low-density a-InGaZnO4 model with ρ = 5.53 g·cm⁻³, O atom (neighbours Ga at 1.83 Å (which has 4 O), Ga at 1.85 Å (4 O), Zn at 2.06 Å (4 O)), no defects, quench #8; LAK ΔSCF on r2SCAN geometries (remark: not checked against measurements; a learned potential made the glass); core-level O 1s binding-energy shift (relative to its element's mean in the defect-free film): 0.22 eV
single Rh adatom on free-standing monolayer h-BN with one B monovacancy under 6% biaxial tensile strain, relaxed adsorption geometry; r2SCAN+rVV10; Bader charge of Rh: 0.90 e; Hirshfeld moment of Rh: 0.00 μB; net spin moment: 0 μB; shortest Rh-N distance: 1.92 Å
one extra H2O molecule (intact or dissociated into two OH groups) in amorphous In-Ga-Zn-O (In:Ga:Zn = 2:1:2), at a site beside a void where it rests at charge 0 as two hydroxyls, with O bonded to In at 2.10 Å, In at 2.12 Å, and O bonded to Zn at 2.06 Å, Zn at 2.16 Å, In at 2.32 Å, Fermi level at the conduction band minimum, against water vapour; HISS (remark: a learned potential made the glass; not checked against measurements, and a related check on crystals missed; without dispersion; one site in one model; includes a lasting rearrangement of the glass); formation energy (charge 0): -1.50 eV
gaseous TaO(OMe)2, name: dimethoxooxotantalum; binary-encounter-Bethe (BEB) theory on Hartree-Fock orbitals with an ωB97M-V threshold (remark: not checked against measurements; Hartree-Fock's electronic state may differ from DFT's); total electron-impact ionization cross section at 50 eV: 12.4 Å²; total electron-impact ionization cross section at 70 eV: 13.6 Å²; total electron-impact ionization cross section at 100 eV: 13.7 Å²; total electron-impact ionization cross section at 200 eV: 11.4 Å²; total electron-impact ionization cross section at 500 eV: 6.99 Å²; total electron-impact ionization cross section at 1000 eV: 4.31 Å²